Calculated properties

With rev-vdW-DF2, we obtain for an ordered monolayer of the alcohol C8H18O (R-OH → RO* + ½ H2, R = octyl) on bare Ru(0001) surface (remark: this kind of calculation missed its lab check) a grafting density giving the lowest per-molecule energy (of 3.97, 4.54 and 5.29) of 4.54 molecules/nm². Calculations on an ordered monolayer of the carboxylic acid C19H38O2 (R-COOH → RCOO* + ½ H2, R = octadecyl) on bare Ta(110) surface with rev-vdW-DF2 (remark: this kind of calculation missed its lab check; at one density or more, a carboxylate has bent over, and binds through its carbon too) yield a grafting density giving the lowest per-molecule energy (of 3.72, 4.35 and 5.21) of 4.35 molecules/nm². Calculations on an ordered monolayer of the phosphonic acid C12H27O3P (R-PO(OH)2 → RPO3* + H2, R = dodecyl) on bare Au(111) surface with r²SCAN+rVV10 on rev-vdW-DF2 geometries (remark: this kind of calculation missed its lab check; without the herringbone reconstruction) yield a grafting density giving the lowest per-molecule energy (of 3.43, 3.92 and 4.58) of 3.92 molecules/nm². With r²SCAN+rVV10 on rev-vdW-DF2 geometries, we obtain for an ordered monolayer of the phosphonic acid C6H7O3P (R-PO(OH)2 → RPO3H* + H*, R = phenyl, H* on a surface anion) on clean α-Al2O3(0001) surface (remark: this kind of calculation missed its lab check; at one density or more, protons moved, so the layer isn't quite the equation's product; at one density or more, includes a rearrangement of the surface) a grafting density giving the lowest per-molecule energy (of 2.56, 3.41 and 5.11) of 2.56 molecules/nm². Calculations on an ordered monolayer of the sulfonic acid C8H18O3S (R-SO3H → RSO3* + H*, R = octyl, H* on a surface anion) on bare monoclinic WO3(001) with optB88-vdW on rev-vdW-DF2 geometries (remark: this kind of calculation missed its lab check; at one density or more, protons moved, so the layer isn't quite the equation's product) yield a grafting density σ with the lower energy per molecule (tested at 1.84 and 3.69) of 3.69 molecules/nm². With BEEF-vdW on rev-vdW-DF2 geometries, we obtain for an ordered monolayer of the carboxylic acid C3H6O2 (R-COOH → RCOO* + H*, R = ethyl, H* on a surface anion) on bare m-HfO2(001) surface (remark: this kind of calculation missed its lab check; at one density or more, includes a rearrangement of the surface) a grafting density σ with the lower energy per molecule (tested at 2.53 and 3.79) of 2.53 molecules/nm². Calculations on an ordered monolayer of the alcohol C12H26O (R-OH → RO* + H*, R = dodecyl, H* on a surface anion) on bare m-ZrO2(-111) surface with r²SCAN+rVV10 on rev-vdW-DF2 geometries (remark: this kind of calculation missed its lab check; at one density or more, protons moved, so the layer isn't quite the equation's product) yield a grafting density σ with the lower energy per molecule (tested at 2.25 and 4.51) of 2.25 molecules/nm². With r²SCAN+rVV10 on rev-vdW-DF2 geometries, we obtain for an ordered monolayer of the sulfonic acid C4H10O3S (R-SO3H → RSO3* + ½ H2, R = butyl) on bare W(110) surface (remark: this kind of calculation missed its lab check) a grafting density giving the lowest per-molecule energy (of 3.54, 4.04 and 4.72) of 4.72 molecules/nm². With r²SCAN+rVV10 on rev-vdW-DF2 geometries, we obtain for an ordered monolayer of the carboxylic acid C12H24O2 (R-COOH → RCOO* + H*, R = undecyl, H* on a surface anion) on clean anatase TiO2(101) surface (remark: this kind of calculation missed its lab check) a grafting density giving the lowest per-molecule energy (of 2.58, 3.45 and 5.17) of 2.58 molecules/nm². With r²SCAN+rVV10 on rev-vdW-DF2 geometries, we obtain for an ordered monolayer of the phosphonic acid C6H7O3P (R-PO(OH)2 → RPO3* + H2, R = phenyl) on bare Mo(110) (remark: this kind of calculation missed its lab check) a grafting density giving the lowest per-molecule energy (of 3.58, 4.09 and 4.77) of 3.58 molecules/nm². With optB88-vdW on rev-vdW-DF2 geometries, we obtain for an ordered monolayer of the sulfonic acid C12H26O3S (R-SO3H → RSO3* + ½ H2, R = dodecyl) on bare Cu(111) surface (remark: this kind of calculation missed its lab check) a grafting density giving the lowest per-molecule energy (of 3.64, 4.55 and 5.21) of 4.55 molecules/nm². With BEEF-vdW on rev-vdW-DF2 geometries, we obtain for an ordered monolayer of the silanetriol C11H26O4Si (O-H* + R-Si(OH)3 → O-Si(OH)2R* + H2O, R = 11-hydroxyundecyl) on hydroxylated α-cristobalite SiO2(101) with 4.9 OH/nm² as single silanols (remark: this kind of calculation missed its lab check; the silanes aren't cross-linked) a grafting density σ with the lower energy per molecule (tested at 2.45 and 4.9) of 2.45 molecules/nm². Calculations on an ordered monolayer of the phosphonic acid C6H6F9O3P (R-PO(OH)2 → RPO3H* + H*, R = 1H,1H,2H,2H-perfluorohexyl, H* on a surface anion) on bare (111)-oriented Cu2O surface with r²SCAN+rVV10 on rev-vdW-DF2 geometries (remark: this kind of calculation missed its lab check; a non-stoichiometric surface may be more stable; at one density or more, includes a rearrangement of the surface; at one density or more, a proton has passed between the heads, so the equation gives their average form; at one density or more, protons moved, so the layer isn't quite the equation's product) yield a grafting density giving the lowest per-molecule energy (of 1.61, 2.15 and 3.23) of 2.15 molecules/nm². Calculations on an ordered monolayer of the carboxylic acid C13H10O2 (R-COOH → RCOO* + ½ H2, R = biphenyl-4-yl) on bare (100)-oriented TiN surface with BEEF-vdW on rev-vdW-DF2 geometries (remark: this kind of calculation missed its lab check) yield a grafting density giving the lowest per-molecule energy (of 3.2, 3.74 and 4.48) of 3.74 molecules/nm². Calculations on an ordered monolayer of the alkene C13H26 (Si-H* + R-CH=CH2 → Si-CH2CH2R*, R = undecyl) on Si(111), with one H on each top Si atom with r²SCAN+rVV10 on rev-vdW-DF2 geometries (remark: this kind of calculation missed its lab check) yield a grafting density giving the lowest per-molecule energy (of 3.13, 3.91 and 5.21) of 3.91 molecules/nm². Calculations on an ordered monolayer of the phosphonic acid C4H11O3P (R-PO(OH)2 → RPO3H* + ½ H2, R = butyl) on bare Ag(111) surface with r²SCAN+rVV10 on rev-vdW-DF2 geometries (remark: this kind of calculation missed its lab check) yield a grafting density giving the lowest per-molecule energy (of 3.47, 3.97 and 4.63) of 3.97 molecules/nm². Calculations on an ordered monolayer of the alkyne C14H26 (R-C≡CH → RCC* + ½ H2, R = dodecyl) on bare Co(0001) surface with BEEF-vdW on rev-vdW-DF2 geometries (remark: this kind of calculation missed its lab check) yield a grafting density giving the lowest per-molecule energy (of 3.81, 4.76 and 5.44) of 4.76 molecules/nm².